Simulation summary

Q: What does WC give for a Ni2MnGa(100) slab (space group I4/mmm, tetragonal) (t_film = 5.6 Å) (remark: doubtful: it includes the strain energy of another functional's geometry)?
A: The γ_surf is 2.26 J/m^2.

Task: estimate the PET-MAD-S 1.6 (machine-learned potential) result for MoW2Pt12 (space group I4/m, tetragonal).
Answer: second-order elastic constant C44 132.7 GPa, highest phonon frequency at q = 0 for the cell used in the calculation 179.0 1/cm, E_mix (ref. MoPt4 and WPt4, both I4/m) 0.486 meV atom⁻¹, Poisson's ratio (Hill) 0.311, vL (polycrystal) 4.428 km s⁻¹ and polycrystalline shear wave velocity 2.317 km s⁻¹

Q: What does r2SCAN meta-GGA give for YCoGe2 (space group Cmcm, orthorhombic)?
A: The formation energy is -0.63 eV atom⁻¹.

Task: estimate the HSE06 hybrid DFT result for Pd6AgZn2 (space group Fmmm, orthorhombic).
Answer: calculated band gap Eg 0.00 eV

Q: What does SOGGA11 give for an O-on-N substitution (O_N) (site 3 of 3) in Ti4VC2N3 (space group R3m, rhombohedral) (1/12 substitution)?
A: The N(E) within ~0.4 eV of EF is 0.394 states/eV per atom.

Task: estimate the r2SCAN+rVV10 result for the (110) surface of IrCo2Ga (space group F-43m) (4.1 Å film) (remark: doubtful: it includes the strain energy of another functional's geometry).
Answer: γ_surf 2.09 J/m^2

Task: estimate the r2SCAN-L result for neutral Cu on the Si site (Cu_Si) in SrCuGaSi2 (space group I-4m2, tetragonal) (25-atom cell, chemical potentials of the pure elements) (remark: doubtful: it includes the strain energy of another functional's geometry).
Answer: E_form -0.19 eV

Task: estimate the HSE06 hybrid DFT result for a neutral O vacancy (V_O) (site 1 of 2) in LuSi2NbO8 (space group I-4, tetragonal) (supercell size: 60 atoms).
Answer: mean outward relaxation of the nearest neighbours around the defect -0.141 angstrom and maximum atomic displacement in the host lattice 0.143 angstrom

Task: estimate the TASK result for a Mg-on-Sb substitution (Mg_Sb) (site 1 of 3) in LiSb3O4Cl2 (space group Amm2, orthorhombic) (1/9 substitution).
Answer: calculated largest spacing between adjacent energy levels near the Fermi level 3.769 eV and calculated energy gap between occupied and unoccupied states 0.000 eV

Task: estimate the r2SCAN meta-GGA result for a Ba4SrAu(010) slab (space group P21/m, monoclinic) (t_film = 4.2 Å).
Answer: γ_surf 0.37 J/m^2

Task: estimate the r2SCAN+D3(BJ) result for a La-on-Nb substitution (La_Nb) in KNbO3 (space group Pm, monoclinic) (1/6 substitution).
Answer: energy of substitution 4.42 eV

Task: estimate the r2SCAN+SOC result for Ba2Mg2Ga (space group P-1, triclinic).
Answer: N(E) within ~0.4 eV of EF 0.626 states/eV per atom

Task: estimate the r2SCAN meta-GGA result for a neutral N vacancy (next to 3 In and 1 Sc) in ScIn4AlN6 (space group C2) (36-atom cell, from the pure elements).
Answer: E_form 2.15 eV

Task: estimate the r2SCAN meta-GGA result for a neutral H interstitial defect (H_i) in BaPtBi (space group P-6m2, hexagonal) (24-atom cell, chemical potentials of the pure elements).
Answer: E_form 0.00 eV

Task: estimate the LAK result for Cd3HgSSe3 (space group Amm2, orthorhombic).
Answer: calculated band gap Eg 0.83 eV

Task: estimate the PET-OMat-S (machine-learned potential) result for TaSb (space group P213, cubic).
Answer: vL (polycrystal) 4.069 km s⁻¹, polycrystalline shear wave velocity 2.020 km s⁻¹ and θD from the mean sound velocity 247.8 K